Simulation summary

| formula | space group | case | functional | remark | result |
|---|---|---|---|---|---|
| WMoS$_{2}$Se$_{2}$ | P3m1 | neutral antisite W on the Mo sublattice, 24-atom host supercell, chemical potentials taken from the elemental phases | r²SCAN | doubtful: it includes the strain energy of another functional's geometry | formation energy 0.29 eV |
| Pt3Au2Cu | C2/m | - | BLYP | - | density of states within about 0.2 eV of the Fermi level 0.510 states/eV per atom |
| AgO$_{4}$I | I$\bar{4}$2m | (110) surface, film thickness 14.7 Å | GGA-PBE | - | mean distance to the nearest neighbour 1.899 Å; distance between the film's outermost nuclei 13.51 Å; shortest distance between two atoms 1.803 Å |
| TiSiN$_{2}$O | Cc | - | GGA-PBE | - | lattice constant a 9.606 Å; lattice constant b 5.847 Å; lattice constant c 5.127 Å |